Calculated properties

| Compound | System | Theory | Remark | ¹¹⁵In nuclear quadrupole coupling constant (C_Q) [MHz] |
|---|---|---|---|---|
| amorphous InGaZnO4 generated with a cooling rate of 270 K/ps | In atom (bonded to 6 O; 2.73 Å from the defect) at interstitial H (charge +1; as a hydroxyl; nearest metals Ga at 2.4 Å, Zn at 2.6 Å, Ga at 2.6 Å, In at 2.7 Å and In at 2.7 Å) | LAK on r2SCAN geometries | such values missed their lab check, which had only other elements; a learned potential made the glass; the sign means little, as η is near 1 | -215 |
| a-In–Ga–Zn–O with cation ratio In:Ga:Zn = 1:2:1 | In atom (bonded to 5 O and 1 H; to 6 O without the defect; 2.00 Å from the defect) at an O vacancy holding two H (charge 0; as two H on metals; the missing O was bonded to 3 In; nearest metals In at 2.1 Å, In at 2.1 Å, In at 2.1 Å, Ga at 3.2 Å and Zn at 3.7 Å) | LAK on r2SCAN geometries | such values missed their lab check, which had only other elements; a learned potential made the glass | 180 |